First-principles data

- alpha-quartz silica (P3₂21), +1.5% biaxial strain in the (11-20) plane, other dimensions held: PBE+D3(BJ) calculated VBM–CBM gap 5.74 eV [measured: unstrained SiO2 (quartz, P3121): band gap = 9.0 eV (approximate)]
- Pd6Ge2Si (P-62m), P-62m order with 42% unlike pairs: PBE calculated VBM–CBM gap 0.00 eV
- KLiTa2O6 (R3), +1.5% biaxial strain in the (0001) plane, other dimensions held: HSE06 calculated VBM–CBM gap 4.06 eV
- InAlPSb (P3m1), -1% biaxial strain in the (11-20) plane: r2SCAN calculated VBM–CBM gap 0.00 eV
- Ag₂CeAs₂ (P-3m1), -1.5% biaxial strain in the (10-10) plane, other dimensions held: PBEsol+D3(BJ) calculated VBM–CBM gap 0.40 eV
- Ti₂Se₃Te (P3m1), +0.5% biaxial strain in the (0001) plane: LDA calculated VBM–CBM gap 0.00 eV
- LiBeAs (P4/nmm): GW (G₀W₀@PBE) calculated VBM–CBM gap 1.82 eV
- Ta₃S₄ (C2/m), +1% uniaxial strain along [100]: r2SCAN calculated VBM–CBM gap 0.00 eV
- BaSrTiHfO₆ (I-4), +1% biaxial strain in the (110) plane: SCAN calculated VBM–CBM gap 2.96 eV
- Sr₂TiCoO₆ (P4/mmm), +4.5% uniaxial strain along [001], other dimensions held: LDA calculated VBM–CBM gap 0.00 eV
- ScIn3Al2N6 (Cm): HSEsol calculated VBM–CBM gap 2.28 eV
- WMoN₂ (Pmm2), +1.5% uniaxial strain along [100]: PBEsol+SOC calculated VBM–CBM gap 0.00 eV
- InGa₃Al₂As₆ (P3m1): r2SCAN calculated VBM–CBM gap 0.74 eV
- graphite (carbon) (P6₃/mmc), +0.5% biaxial strain in the (0001) plane: HSE06 calculated VBM–CBM gap 0.00 eV [measured: unstrained C (graphite, P63/mmc): band gap = 0.0 eV (0 K)]
- NbRu (P4/mmm), at 15 GPa: vdW-DF-C09 calculated VBM–CBM gap 0.00 eV
- YLuSi2O7 (C2/m), -1.5% biaxial strain in the (100) plane: HSE06@PBE calculated VBM–CBM gap 6.78 eV
- Sn₈S₇Se (Fmm2): r2SCAN+rVV10 calculated VBM–CBM gap 0.48 eV
- BiSb₃SeTe₅ (R3m), +1.5% uniaxial strain along [001]: PBE+D3(BJ) calculated VBM–CBM gap 0.20 eV
- ScInN2 (R-3m), +1% biaxial strain in the (0001) plane: r2SCANh calculated VBM–CBM gap 3.02 eV
- InAlN₂ (R3m), +1.6% uniaxial strain along [0001], other dimensions held: PBE+D3 calculated VBM–CBM gap 0.41 eV [measured: Al0.5In0.5N (alloy, wurtzite, P63mc): optical gap = 2.56 eV (film, sputtered on sapphire, degenerate n-type 10^20-10^21 cm-3, Burstein-Moss shifted)]
- GeZrO₄ (Cmmm), -1% uniaxial strain along [010]: LDA calculated VBM–CBM gap 1.28 eV
- Hf6CN5 (P-3m1): r2SCAN+rVV10 calculated VBM–CBM gap 0.00 eV
- rocksalt lead telluride: PBE0 calculated VBM–CBM gap 1.63 eV [measured: band gap = 0.29 eV (NaCl type, at L)]
- HfTi₂V₃N₆ (C2/m), +1% uniaxial strain along [001]: PBEsol calculated VBM–CBM gap 0.00 eV